Simulation summary

Q: What does PBEsol give for tetragonal ZrCuGeSi (P4/nmm)?
A: The ΔEf is -0.60 eV per atom.

Task: estimate the PET-MAD-S 1.6 (machine-learned potential) result for hexagonal Sc2Te (P63/mmc).
Answer: ΔEf -0.75 eV per atom

Q: What does LAK give for orthorhombic ScPb2NbO6 (Amm2) (remark: doubtful: it includes the strain energy of another functional's geometry)?
A: The ΔEf is -2.60 eV per atom.

Q: What does r²SCAN give for rhombohedral ordered Sn0.5Ge0.2Si0.3 (R3m)?
A: The ΔEf is 0.19 eV per atom.

Q: What does PBEsol give for tetragonal ordered HgS0.5Se0.25Te0.25 (I-4)?
A: The ΔEf is -0.18 eV per atom.

Task: estimate the PET-OMAD-S (machine-learned potential) result for monoclinic Rb2LiIrI4Br2 (C2/m).
Answer: ΔEf -1.09 eV per atom

Q: What does OFR2 give for WMoPt4 (P4/mmm)?
A: The ΔEf is -0.32 eV per atom.

Q: What does HSE06 give for trigonal HfPtS3Te (P3m1) (remark: doubtful: it includes the strain energy of another functional's geometry)?
A: The ΔEf is -0.87 eV per atom.